r2SCAN+U run on PuTiF₆ (P1̄, No. 2) finished: ⟨q_Bader⟩(Pu) = 2.38 e, ⟨q_Bader⟩(Ti) = 2.23 e, ⟨q_Bader⟩(F) = -0.77 e
r2SCAN run on YCo4Zn8 (I4/mmm) finished: ⟨q_Bader⟩(Y) = 1.71 e, ⟨q_Bader⟩(Co) = -0.31 e, ⟨q_Bader⟩(Zn) = -0.06 e
r2SCAN run on Zn₂GaTaN₄ (Pmn2₁, No. 31) finished: electronic band gap at the r2SCAN level without SOC = 3.00 eV
r2SCAN run on Sc2TaRh9 (P4/mmm) finished: V/N = 14.7 Å^3/atom
r2SCAN run on La5CuGa4 (P4/mmm) finished: K0 = 54 GPa
r2SCAN+rVV10 run on TlSO₂Cl (P2₁, No. 4) finished: closest S–O contact distance = 1.46 Å, closest S–Cl contact distance = 2.57 Å, closest Tl–O contact distance = 2.98 Å
r2SCAN run on WPd2Au (P4/mmm) finished: plasma frequency = 6.40 eV, vF,rms = 7.11 ×10⁵ m/s, electrical resistivity times electron MFP = 9.38 ×10⁻¹⁶ Ω m², min. plasma freq. = 5.24 eV, ħω_p (max) = 6.90 eV, ρλ along the most favorable axis = 8.21 ×10⁻¹⁶ Ω m²
r2SCAN run on PtSnO₄ (Cmmm, No. 65) finished: V/N = 11.5 Å^3/atom